B/F co-substituted rutile TiO$_2$ (1 Ti-site B and 1 O-site F per 16 f.u.), lowest-energy config. found, stress = 0, SG P1, ideal rutile axes, a ≤ b by DFT (LDA) (remark: not checked against measurements; the rutile cell can't hold a distortion that may lower it) -> lattice constant a 4.543 Å, lattice constant b 4.583 Å, lattice constant c 2.906 Å, volume per formula unit 30.26 Å³, largest deviation of a cell angle from 90° 0.2 degrees